Calculated properties

reconstructed SiO₂ (α-cristobalite) (101) with NH₂, after adsorbing 4.9 HF per nm², 1.63 nm^2 surface supercell by r2SCAN+rVV10 (remark: the surface is metastable, as it has a lower form) → Ev of the slab's upper half relative to E_vac -6.14 eV, LUMO level of the upper half of the slab relative to vacuum -0.49 eV
fluorinated MgO(111) surface, 13.1 bridge-bonded F per nm², carrying 4.4 adsorbed HF per nm², 0.92 nm^2 surface supercell by HSE06//r2SCAN+rVV10 (remark: a rebuilt layer, which a real surface needn't reach) → Ev of the slab's upper half relative to E_vac -7.85 eV, LUMO level of the upper half of the slab relative to vacuum -1.42 eV
initially bare hexagonal La2O3(0001), after replacing 1.7 O per nm² by 2 Cl each, 1.20 nm² cell by r2SCAN+rVV10 → Ev of the slab's upper half relative to E_vac -6.73 eV, LUMO level of the upper half of the slab relative to vacuum -2.73 eV
(11̄02)-oriented α-phase Al₂O₃ (initially adsorbate-free) with 2 Cl substituted per O removed, at 0.8 O removed per nm², 1.22 nm^2 surface supercell by r2SCAN+rVV10 → Ev of the slab's upper half relative to E_vac -6.98 eV, LUMO level of the upper half of the slab relative to vacuum -2.33 eV
Si(111), each top Si atom capped by one H, after adsorption of 6.9 H nm⁻², 1.15 nm^2 surface supercell by HSE06//r2SCAN+rVV10 (remark: a rebuilt layer, which a real surface needn't reach; r2SCAN+rVV10 missed its lab check on level shifts) → Ev of the slab's upper half relative to E_vac -5.30 eV, LUMO level of the upper half of the slab relative to vacuum -3.48 eV
bare SrO-terminated tetragonal SrTiO₃(001) after adsorption of 7.4 HF per nm², 1.21 nm^2 surface supercell by r2SCAN+rVV10 (remark: a rebuilt layer, which a real surface needn't reach) → Ev of the slab's upper half relative to E_vac -6.38 eV, LUMO level of the upper half of the slab relative to vacuum -3.91 eV
Ge(111), each top Ge atom capped by one Cl, after adsorption of 3.2 Cl nm⁻², 1.25 nm^2 surface supercell by HSE06//r2SCAN+rVV10 (remark: a rebuilt layer, which a real surface needn't reach; r2SCAN+rVV10 missed its lab check on level shifts) → Ev of the slab's upper half relative to E_vac -6.65 eV, LUMO level of the upper half of the slab relative to vacuum -6.29 eV
initially bare rutile GeO2(110), after adsorbing 0.9 HCl per nm², 1.07 nm² cell by HSE06//r2SCAN+rVV10 (remark: sensitive to the slab's thickness) → Ev of the slab's upper half relative to E_vac -9.06 eV, LUMO level of the upper half of the slab relative to vacuum -5.47 eV
GaN(101̄0) with OH singly capping each uppermost Ga and H singly capping each uppermost N, at an adsorbed HCl loading of 2.0 per nm², 0.99 nm^2 surface supercell by r2SCAN+rVV10 → Ev of the slab's upper half relative to E_vac -6.92 eV, LUMO level of the upper half of the slab relative to vacuum -3.98 eV
fluorinated monoclinic ZrO2(001), with 7.5 bridging F per nm², after replacing 3.7 O per nm² by 2 F each, 1.07 nm² cell by HSE06//r2SCAN+rVV10 → Ev of the slab's upper half relative to E_vac -10.54 eV, LUMO level of the upper half of the slab relative to vacuum -4.84 eV
β-Si3N4(0001) with 6.0 OH and 6.0 NH per nm², after replacing 0.7 OH per nm² by Br, 1.50 nm² cell by r2SCAN+rVV10 (remark: the starting surface has a lower form) → Ev of the slab's upper half relative to E_vac -6.73 eV, LUMO level of the upper half of the slab relative to vacuum -1.42 eV
diamond(100)-(2×1), with one H on each dimer atom, after adsorbing 1.0 O per nm², 1.01 nm² cell by r2SCAN+rVV10 (remark: a rebuilt layer, which a real surface needn't reach; this method missed its lab check on level shifts) → Ev of the slab's upper half relative to E_vac -4.65 eV, LUMO level of the upper half of the slab relative to vacuum -0.47 eV
4H-SiC(112̄0), clean before adsorbing 22.4 H nm⁻², 1.07 nm^2 surface supercell by HSE06//r2SCAN+rVV10 (remark: a rebuilt layer, which a real surface needn't reach; r2SCAN+rVV10 missed its lab check on level shifts) → Ev of the slab's upper half relative to E_vac -6.06 eV, LUMO level of the upper half of the slab relative to vacuum -2.05 eV
AlN(101̄0) with OH singly capping each uppermost Al and H singly capping each uppermost N, at an adsorbed HCl loading of 8.6 per nm², 0.93 nm^2 surface supercell by r2SCAN+rVV10 (remark: a rebuilt layer, which a real surface needn't reach; the starting surface has a lower form) → Ev of the slab's upper half relative to E_vac -6.51 eV, LUMO level of the upper half of the slab relative to vacuum -2.61 eV